Calculated properties

According to r²SCAN, AgHfSi2O7 [C2] has a formation enthalpy of -2.67 eV atom⁻¹.
According to r²SCAN, Zr3Bi2Te [Cmcm] has a main component Vzz of the EFG tensor at Bi of -29.5 ×10²¹ V/m², a (Vxx − Vyy)/Vzz at the Bi site of 0.81, a magnitude of the Bi quadrupole coupling constant of 301 MHz, a frequency of the uppermost Bi NQR line of 47.4 MHz, a main component Vzz of the EFG tensor at Te of 4.53 ×10²¹ V/m² and a (Vxx − Vyy)/Vzz at the Te site of 0.31.
According to r²SCAN, Fe5IrSi2 [P-4m2] has a magnitude of the Ir spin magnetic moment with spin-orbit coupling of 0.18 μ_B and a total spin magnetic moment with spin-orbit coupling of 11.67 μB per formula unit.
At the r²SCAN level, CaAl4Si2O11 [Cc] shows an average Bader volume of Ca of 11.8 Å³, an average Bader volume of Al of 3.2 Å³, an average Bader volume of Si of 2.5 Å³ and an average Bader volume of O of 12.0 Å³.